First-principles data

At the HSE06 level, Gd₅C₆Cl₃ (C2/m, No. 12) shows a computed band gap of 0.00 eV.
According to HSE06, CoZr₃S₆ (R3̄, No. 148) has a computed band gap of 0.00 eV.
According to HSE06, WSe6ICl6 (P-1) has a computed band gap of 1.14 eV.
At the HSE06 level, C7H7BrN2S (P-1) shows a computed band gap of 4.33 eV.